Computed values

We ran DD-PBE0 on HSE06 geometries on the Zr_Al-H_i associate in α-Al2O3 (R-3c, rhombohedral) (charge +1, spin 1/2, about C1 symmetry, nucleus: Al with 6 O at 1.88 to 1.94 Å and 1 H at 1.95 Å, 1.95 Å from the atom with the most spin) (remark: this charge is never the stable one; the isotropic part lacks core polarization) and found that its isotropic ²⁷Al HFCC is -15.3 MHz and its ²⁷Al anisotropic hyperfine constant b (A∥ = a + 2b) is 0.71 MHz. We ran PBEsol on HSE06 geometries on In on P's site in zinc-blende InP (F-43m) (charge +3, spin 1/2, about Cs symmetry, nucleus: In with 4 P at 2.54 to 2.57 Å, 6.52 Å from the atom with the most spin, mean of 2 alike) (remark: this charge is never the stable one) and found that its site spin magnetisation (Voronoi-cell integration) is 0.009 electrons. We ran DFT (PBEsol) on random substitution of titanium by vanadium in titanium silicide TiSi2 (Fddd, orthorhombic) (2.9 defects per 100 lattice sites, i.e. 9% of the Ti sublattice) and found that its ρ is 4.22 g/cm³ and its volumetric strain with respect to the ideal crystal with an equal number of sites (error bar of at least 0.5 percentage points) is -0.7 %. When polar Pca2₁ Hf0.25Zr0.75O2 containing Gd on 6.25% of cation sites together with compensating O-site vacancies on 1.56% of O sites (fully relaxed Zr23Hf7Gd2O63 supercell, one special quasi-random structure) is calculated with DFT (LDA) (remark: not checked against measurements), the average ion-clamped dielectric constant ε_∞ is 5.35. When a free-standing 2.96 nm thick (100) film of TiN (Fm-3m) (14 atomic layers, 300 K, current along [011], by projection on atomic spheres) is calculated with DFT (r2SCAN), the relative surface-state contribution to the ballistic conductance (states with over 75% weight within 5 Å of the surface) is 2 %. We ran HSE06 on r2SCAN geometries on an O atom (of a hydroxyl; neighbours Zn at 1.90 Å (which has 4 O), In at 2.14 Å (5 O); H at 0.972 Å; 0.97 Å from the defect) at interstitial H (charge +1; as a hydroxyl; nearest metals Zn at 2.5 Å, In at 2.7 Å, Zn at 3.0 Å, Zn at 3.1 Å and Ga at 3.4 Å) in amorphous InGaZnO4 with a low mass density of 5.24 g cm⁻³ (remark: such values missed their lab check; a learned potential made the glass; includes a lasting rearrangement of the glass) and found that its ¹⁷O quadrupole coupling C_Q (eQV_zz/h) is 7.41 MHz and its quadrupolar asymmetry is 0.67. We ran r2SCAN on HSE06 geometries on the Al_Y-Ca_Y associate in cubic Y2O3 (Ia-3, cubic) (q = 0, S = 1/2, 6-fold and 6-fold coordinated Y sites with mean O–Y distances of 2.28 and 2.28 Å, approximate C1 symmetry) (remark: a lower, rearranged state exists) and found that its total spin population on the Al atoms is -0.01 electrons, its total spin population on the Ca atoms is 0.00 electrons, its total spin population on the O atoms is 1.03 electrons and its total spin population on the Y atoms is -0.02 electrons. We ran rev-vdW-DF2//r2SCAN+rVV10 on the removal of one surface atom as SiI4(g) on I/Si(100), coverage 8.5 I nm⁻², adsorbed on the clean p(2×2) buckled-dimer reconstruction (1.18 nm² supercell) (remark: not checked against measurements; a rebuilt layer, which a real surface needn't reach; an upper bound) and found that its energy cost of removal at the easiest site found, with any ligands abstracted from the surface is 1.35 eV.